{"compound": "ScAgSn", "space_group": "P31m", "system": "neutral Sc-on-Sn antisite (next to 6 Ag and 3 Sc), 27-atom cell, from the pure elements", "method": "r2SCAN+D3(BJ)-ATM", "remark": "doubtful: it includes the strain energy of another functional's geometry", "defect formation energy [eV]": 2.21}
{"compound": "Fe2Ni2AuCu", "space_group": "#6", "system": "neutral point defect Vac_Au, 36-atom cell, chemical potentials of the pure elements", "method": "r2SCAN+rVV10", "remark": "doubtful: it includes the strain energy of another functional's geometry", "defect formation energy [eV]": 1.30}
{"compound": "TiTaC2", "space_group": "#166", "system": "neutral point defect Vac_Ti, 28-atom cell, chemical potentials of the pure elements", "method": "DFT (PBEsol)", "defect formation energy [eV]": 6.81}
{"compound": "ThRhAl", "space_group": "#157", "system": "neutral point defect Vac_Rh (next to 6 Al and 3 Th), 27-atom cell, chemical potentials of the pure elements", "method": "r2SCAN meta-GGA", "defect formation energy [eV]": 3.56}
{"compound": "CaMg3H8", "space_group": "#71", "system": "neutral point defect Vac_Mg (site 2 of 2), 24-atom cell, chemical potentials of the pure elements", "method": "DFT (PBEsol)", "defect formation energy [eV]": 3.08}
{"compound": "enargite-type Cu3PS4", "system": "neutral point defect H_i, 32-atom cell, chemical potentials of the pure elements", "method": "r2SCAN+rVV10", "defect formation energy [eV]": 1.49}
{"compound": "HfSSe", "space_group": "#8", "system": "neutral point defect Vac_Hf (next to 3 S and 3 Se), 27-atom cell, chemical potentials of the pure elements", "method": "PBE+D3(BJ)", "defect formation energy [eV]": 6.38}
{"compound": "W2MoGe2Si4", "space_group": "#42", "system": "neutral point defect Ge_Si (next to 4 Ge, 1 Mo, 1 Si and 4 W), 27-atom cell, chemical potentials of the pure elements", "method": "LAK", "remark": "doubtful: it includes the strain energy of another functional's geometry", "defect formation energy [eV]": 0.72}
{"compound": "LaB4C2", "space_group": "#38", "system": "neutral point defect Vac_La, 28-atom cell, chemical potentials of the pure elements", "method": "PET-OMat-S (machine-learned potential)", "defect formation energy [eV]": 1.97}
{"compound": "Mg2Cd2SeTe3", "space_group": "Pmmm", "system": "neutral Cd-on-Mg antisite, 32-atom cell, from the pure elements", "method": "DFT (PBEsol)", "defect formation energy [eV]": 1.28}
{"compound": "W3MoSe8", "space_group": "#187", "system": "neutral point defect Vac_Se (site 2 of 4), 36-atom cell, chemical potentials of the pure elements", "method": "DFT-LDA", "remark": "doubtful: it includes the strain energy of another functional's geometry", "defect formation energy [eV]": 3.25}
{"compound": "K2SnO3", "space_group": "Pnma", "system": "neutral K vacancy, 24-atom cell, from the pure elements", "method": "DFT (PBEsol)", "defect formation energy [eV]": 3.93}
{"compound": "Ga4SeS3", "space_group": "P3m1", "system": "neutral S-on-Se antisite, 32-atom cell, from the pure elements", "method": "PBE+D3(BJ)", "defect formation energy [eV]": -0.41}
{"compound": "K2PdCl4", "space_group": "#123", "system": "neutral point defect Vac_K, +0.75% biaxial (001) strain, 28-atom supercell, elemental reference states", "method": "DFT (PBEsol)", "defect formation energy [eV]": 4.50}
{"compound": "anti-ThCr2Si2-type La2BiO2", "system": "neutral point defect H_i, 25-atom cell, chemical potentials of the pure elements", "method": "DFT (PBEsol)", "defect formation energy [eV]": 0.22}
{"compound": "Ga2Al2SnO8", "space_group": "C2/m", "system": "neutral Al vacancy, 39-atom cell, from the pure elements", "method": "DFT (PBEsol)", "defect formation energy [eV]": 12.50}
{"compound": "Ga2PSb", "space_group": "P3m1", "system": "neutral Ga-on-P antisite, 36-atom cell, from the pure elements", "method": "SevenNet-0 (machine-learned potential)", "defect formation energy [eV]": 1.09}
{"compound": "TaNbO5", "space_group": "Pmc21", "system": "neutral Ta-on-Nb antisite, 28-atom cell, from the pure elements", "method": "MS2", "remark": "doubtful: it includes the strain energy of another functional's geometry", "defect formation energy [eV]": -0.30}
{"compound": "Y3Si2F", "space_group": "#115", "system": "neutral point defect Vac_Y (16-fold site), 24-atom cell, chemical potentials of the pure elements", "method": "DFT-LDA", "remark": "doubtful: it includes the strain energy of another functional's geometry", "defect formation energy [eV]": 2.72}
{"compound": "In2Ga2SSe3", "space_group": "#156", "system": "neutral point defect Li_i, 32-atom cell, chemical potentials of the pure elements", "method": "PBE+D3(BJ)", "remark": "doubtful", "defect formation energy [eV]": -0.74}
{"compound": "WRu", "space_group": "#187", "system": "neutral point defect Vac_Ru, 36-atom supercell, Ru-rich conditions", "method": "PET-OMAD-S (machine-learned potential)", "defect formation energy [eV]": 3.34}
{"compound": "Li12WMoN8", "space_group": "#115", "system": "neutral point defect Vac_Li (site 1 of 4), 44-atom cell, chemical potentials of the pure elements", "method": "WC", "remark": "doubtful: it includes the strain energy of another functional's geometry", "defect formation energy [eV]": 3.34}
{"compound": "ScAlCS", "space_group": "#25", "system": "neutral point defect Vac_Sc, 32-atom cell, chemical potentials of the pure elements", "method": "PET-OMat-S (machine-learned potential)", "defect formation energy [eV]": 5.79}
{"compound": "HfZrMo2Si2", "space_group": "#26", "system": "neutral point defect Vac_Hf, 24-atom cell, chemical potentials of the pure elements", "method": "vdW-DF-cx", "remark": "doubtful: it includes the strain energy of another functional's geometry", "defect formation energy [eV]": 4.34}